First-principles data

CoZnAsCl (Cm) / PBE+D3(BJ) (remark: not the ground state) / mean bond length between the Co site and its 4 nearest neighbours 2.365 Å
ordered Mg₀.₅Cd₀.₅CoO₂ (Pm) / GGA-PBE (remark: not the ground state) / mean bond length between the Co site and its 4 nearest neighbours 1.989 Å
sodium cobalt oxide (C2/m) / GGA-PBE / mean bond length between the Co site and its 4 nearest neighbours 1.886 Å
Mg₂Cd₃Co₃O₈ (Pm) / GGA-PBEsol (remark: not the ground state) / mean bond length between the Co site and its 4 nearest neighbours 1.956 Å